Simulation summary

A complex of gold at a substitutional site and bismuth at a substitutional site (Au(Si)–Bi(Si)) in diamond cubic silicon [Fd-3m] (charge +1, spin 3/2, about C3v symmetry, nucleus: Au with 3 Si at 2.41 Å and 1 Bi at 2.75 Å, part of the defect and with the most spin) was studied in HSE (remark: transition-metal guests' couplings missed their lab check; the ground state is unsure; the orbital term is left out, and may be large), where its smallest-magnitude principal value of the ¹⁹⁷Au hyperfine tensor equals 6.07 MHz, its A(¹⁹⁷Au) principal value (second largest in magnitude) equals 19.8 MHz, its largest-magnitude principal value of the ¹⁹⁷Au hyperfine tensor equals 19.8 MHz and its core-polarisation part of the ¹⁹⁷Au Fermi-contact coupling equals -3.81 MHz.